DFT results

| Formula | Space group | Case | Functional | Remark | Result | measured |
|---|---|---|---|---|---|---|
| BaHfAs2 | P63/mmc | - | PBEsol | without LO-TO splitting | top zone-centre optical mode 199 1/cm | - |
| hexagonal LaZnSi | P63/mmc | - | r²SCAN | - | ΔEf -0.73 eV/atom | - |
| cubic PdTl2F6 | Fm-3m | under uniaxial strain of -0.75% in the [110] direction | r²SCAN | - | lowest zone-center optical phonon frequency (negative if imaginary) 43.97 1/cm; mean clamped-ion dielectric constant 2.986; directionally averaged long-wavelength refractive index 1.728 | - |
| W2STe2Se | Cm | - | r²SCAN+rVV10 | - | average nearest-neighbor distance around Te (CN = 3) 2.707 Å; average nearest-neighbor distance around Se (CN = 3) 2.536 Å | - |
| In2TeS | Pmn21 | - | PBEsol | doubtful | static εr 24.9 | - |
| cubic TiNbMoCu | F-43m | - | SevenNet-l3i5 (machine-learned potential) | without LO-TO splitting | top zone-centre optical mode 156 1/cm | - |
| SnGe3SeTe3 | Pm | -1.5% biaxial strain in the (001) plane | r²SCAN+rVV10 | - | E(ε) − E(0) 3.177 meV/atom; mean in-plane normal stress in the tension-positive convention -1.224 GPa | - |
| beta-Ga2O3 | - | (001) in-plane biaxial strain of +2% | r²SCAN | - | unit-cell parameter a 12.50 Å; cell parameter along the b axis 3.100 Å; cell length c 5.749 Å; ρ 5.763 g/cm³; average distance from each atom to its closest neighbor 1.871 Å; shortest O nearest-neighbour distance 1.836 Å | Ga2O3 (C2/m): a = 4.982, c = 13.433 Å (298 K, on the paper's own axes); unstrained Ga2O3 (β, C2/m): density = 5.94 g/cm³ |
| tetragonal WCo2Ni | I4/mmm | - | SCAN | - | average DOS within approximately ±0.2 eV of the Fermi level 1.005 states/eV per atom; average band velocity magnitude at EF 2.465 10⁵ m/s | - |
| tetragonal PtCuAg2 | P4mm | - | r²SCAN | - | volume per atom 15.3 Å³/atom | - |
| CsScSeTe | R3m | - | PBEsol | - | computed VBM–CBM gap 0.66 eV | - |
| tetragonal SrMgGa3 | I-4m2 | lattice fixed to that of SrMgAl3 | PBEsol | - | average DOS within approximately ±0.2 eV of the Fermi level 0.274 states/eV per atom | - |
| rhombohedral Ag3TaS3Se | R3m | - | LDA | - | ΔEf -0.48 eV/atom | - |
| tetragonal LaPt2Cd2 | I4/mmm | - | r²SCAN | - | (ρλ)_c 12.60 10⁻¹⁶ Ω m² | - |
| monoclinic InGa3TeSe2S | Cm | - | r²SCAN+D3(BJ) | - | me* 0.20 m₀ | - |
| tetragonal LaFe2SiP | I4mm | - | HSE06 | - | bulk elastic modulus 128 GPa | - |
| monoclinic CaZn3W4O16 | P2 | - | PBEsol | - | static εr 18.9 | - |
| trigonal Co2Zn2Ge | P-3m1 | - | SevenNet-0 (machine-learned potential) | - | volume per atom 13.8 Å³/atom | - |
| orthorhombic HfTaB4 | Pmmm | lattice fixed to that of HfZrB4 | PBEsol | - | average DOS within approximately ±0.2 eV of the Fermi level 0.254 states/eV per atom; ħω_p (directional average) 6.551 eV; ρ × λ (directional average) 9.602 10⁻¹⁶ Ω m² | - |
| A15 Ta3Au | - | under uniaxial strain of +1% in the [001] direction | PBEsol | - | computed VBM–CBM gap 0.00 eV | unstrained Ta3Au (A15, Pm-3n): band gap = 0 eV (a metal, no gap) |
| monoclinic TaWMoP3 | Cm | - | LDA | - | computed VBM–CBM gap 0.00 eV | - |
| CsAcTeSe | R3m | - | PET-MAD-S 1.6 (machine-learned potential) | - | volume per atom 41.8 Å³/atom | - |
| YCuAl | C2/m | - | r²SCAN+rVV10 | - | average DOS within approximately ±0.2 eV of the Fermi level 0.573 states/eV per atom | - |
| monoclinic HfPt3S3Se5 | Pm | - | HSE06+D3(BJ) | - | me* 0.38 m₀ | - |
| tetragonal BeZnTe2 | P-4m2 | under uniaxial strain of +1.5% in the [001] direction, other dimensions fixed | WC | - | E(ε) − E(0) 1.204 meV/atom; uniaxial normal stress (compression negative) 1.260 GPa | - |
| trigonal Nb5MoCN5 | P3m1 | - | PBEsol | - | ΔEf -1.03 eV/atom | - |
| Ba2CaSe3 | P-3m1 | - | r²SCAN | - | lowest zone-center optical phonon frequency (negative if imaginary) 62.93 1/cm; average κL at 300 K 3.541 W/(m·K); in-plane (⊥ c) lattice thermal conductivity at 300 K 3.582 W/(m·K); κL,c(300 K) 3.459 W/(m·K); directionally averaged lattice thermal conductivity at 300 K without isotope scattering 3.613 W/(m·K) | - |
| tetragonal In5PAs4 | I-4m2 | - | PET-OMAD-S (machine-learned potential) | - | Hill shear modulus 26.33 GPa; VRH Young's modulus 68.20 GPa; stiffness matrix element C11 97.16 GPa; stiffness matrix element C12 25.46 GPa; stiffness matrix element C13 44.19 GPa; stiffness matrix element C33 77.26 GPa | - |
| rhombohedral CdAlSbS | R3m | - | HSE06 | - | computed VBM–CBM gap 1.03 eV | - |
| rhombohedral CsLaO2 | R3m | - | DSH | - | computed VBM–CBM gap 5.60 eV | - |
| Ra2LaSbO6 | R-3 | - | SOGGA | - | computed smallest valence-to-conduction band gap at the same k-point 3.872 eV | - |
| tetragonal SrSO4 | I41/amd | - | PBEsol | - | ΔEf -2.33 eV/atom | SrSO4 (Pnma): formation enthalpy = -1453.1 kJ/mol (298 K) |